Simulation summary

According to HSE06, a Si dangling bond (backed by two C and one N) with added NH2 near the interface of nitrided SiO2 on 4H-SiC(11-20) (0.7 Å into the 4H-SiC from interface 1) (remark: one site in one model; the site was built around H, so may be tight; a lower structure may be missing; its depth differs with its charge; not checked against measurements) has a NH2 binding energy (positive = bound) vs. the free radical, charge state 0 before and after of 4.47 eV, a binding energy (positive if bound) relative to a free NH2 radical (Fermi level at the VBM of 4H-SiC) of 3.08 eV, a binding energy (positive if bound) relative to a free NH2 radical (Fermi level at mid-gap of 4H-SiC) of 4.47 eV and a binding energy (positive if bound) relative to a free NH2 radical (Fermi level at the CBM of 4H-SiC) of 4.09 eV.